Simulation summary

compound & space group & system & measured & theory & remark & result \\
\hline
AlMg & Pmma & - & - & GGA-PBE & - & mass density 2.208 g/cm^3; average distance from each atom to its closest neighbor 2.959 angstrom; average distance d_avg from Mg to the 12 nearest atoms 3.016 angstrom; average distance d_avg from Al to the 12 nearest atoms 3.004 angstrom \\
B11 AgZr & - & - & - & r²SCAN & doubtful: it includes the strain energy of another functional's geometry & E_f -0.12 eV/atom \\
(0001) beta-MoSi2 surface & - & 4.4 Å thin film & MoSi2 (I4/mmm): work function = 4.73 eV & r²SCAN & - & WF 4.17 eV \\
NaHg2 & P6/mmm & (10-10) surface, 9.0 Å film & - & r²SCAN & - & electronic density of states near the Fermi level (within about 0.2 eV) 0.350 states/eV per atom \\